DFT results

We ran GGA-PBEsol on the band of the symmetric C-H stretch of CH3 bonded to Si (9 modes per cell) on (111) face of silicon with one CH3 grafted onto each outermost silicon atom (simulation cell of 1.2 nm²) (remark: not checked against measurements) and found that its integrated IR absorption intensity per cell, polarised along the surface normal is 25 km/mol.

We ran r2SCAN+rVV10 on the band of the scissor of NH2 bonded to Mo (one mode per cell) at the reacting site after the step O-MoCl4* + NH3 → O-MoCl3(NH2)* + HCl (earlier: MoCl5 binds at O-H and loses Cl as HCl) on SiO2(101) (α-cristobalite, 4.9 single silanols/nm²) (simulation cell of 1.6 nm²) (remark: not checked against measurements; the product may have lower forms) and found that its integrated IR absorption intensity per cell, polarised along the surface normal is 0.3 km/mol.